1. selenium monosulfide in P4/mmm, No. 123: PW91 (remark: doubtful: it includes the strain energy of another functional's geometry) ΔE_mix vs. Pm3̄m S and Pm3̄m Se 10.22 meV per atom